First-principles data

Formula, Case, Functional, Remark, Result
gaseous HfF3(NMe2), name: (dimethylamido)trifluorohafnium, PBE0-D3(BJ)//ωB97X-D3(BJ), not checked against measurements, vertical ionisation energy (VIE) 8.97 eV; adiabatic electron affinity 0.07 eV; anion vertical detachment energy 1.67 eV
gaseous Mg(thd)2, "name: bis(2,2,6,6-tetramethyl-3,5-heptanedionato)magnesium", r2SCAN-D4//ωB97X-D3(BJ), not checked against measurements, vertical ionisation energy (VIE) 7.67 eV; adiabatic ionisation potential (AIP) 7.52 eV; adiabatic electron affinity 0.49 eV; anion vertical detachment energy 0.73 eV
gaseous B(O)Me, name: methyloxoboron, PBE0-D3(BJ)//ωB97X-D3(BJ), not checked against measurements, vertical ionisation energy (VIE) 12.41 eV; adiabatic ionisation potential (AIP) 11.92 eV
gaseous Zr(NMe2)2(OH), name: bis(dimethylamido)(hydroxo)zirconium, r2SCAN-D4//ωB97X-D3(BJ), not checked against measurements, vertical ionisation energy (VIE) 5.59 eV; adiabatic ionisation potential (AIP) 5.49 eV; EA_v -0.02 eV; adiabatic electron affinity 0.12 eV; anion vertical detachment energy 0.28 eV
gaseous RuH(PF3)3, name: hydridotris(trifluorophosphine)ruthenium, r2SCAN-D4//ωB97X-D3(BJ), not checked against measurements, vertical ionisation energy (VIE) 8.11 eV; adiabatic ionisation potential (AIP) 7.24 eV; EA_v 1.97 eV; adiabatic electron affinity 2.87 eV; anion vertical detachment energy 3.63 eV
gaseous Mo(CO)2(N2), name: dicarbonyl(dinitrogen)molybdenum, ωB97M-V//ωB97X-D3(BJ), -, vertical ionisation energy (VIE) 7.54 eV
gaseous TeMeCl, name: chloro(methyl)tellurium, B2GP-PLYP-D3(BJ)//ωB97X-D3(BJ), not checked against measurements, vertical ionisation energy (VIE) 8.32 eV; adiabatic ionisation potential (AIP) 8.28 eV; EA_v 0.33 eV; adiabatic electron affinity 1.47 eV; anion vertical detachment energy 2.46 eV
gaseous GaMe2(NMe3), name: dimethyl(trimethylamine)gallium, B2GP-PLYP-D3(BJ)//ωB97X-D3(BJ), not checked against measurements, vertical ionisation energy (VIE) 5.74 eV; adiabatic ionisation potential (AIP) 4.65 eV; adiabatic electron affinity 0.38 eV; anion vertical detachment energy 0.89 eV